Crystal	Symmetry	Case	Theory	Result
Ta₂NbFe₉	R3̄m, No. 166	neutral Ta monovacancy, 36-atom cell	r²SCAN	density of states N(E) averaged over approximately E_F ± 0.4 eV 0.733 states/eV per atom; spin polarisation of the electronic states near the Fermi level -9.55 %; total magnetization of the cell 54.84 μB; max. atomic spin moment m_s 2.576 μB
OsO₂Cl₂	I4/mmm, No. 139	two-dimensional structure, 1 layer	HISS	calculated E_g 0.0 eV